{"formula": "CuNiLaSi2", "case": "(100) slab, slab thickness of about 8 Å, surface indexed in the ordered cell", "xc": "DFT (r2SCAN)", "workfunction [eV]": 3.85}
{"formula": "LaBiO3", "sg": "P21/c", "case": "neutral O interstitial, 40-atom cell", "xc": "DFT (r2SCAN)", "calculated largest eigenvalue gap in the neighborhood of the Fermi level [eV]": 2.728, "calculated gap between the highest occupied and lowest unoccupied levels [eV]": 0.373}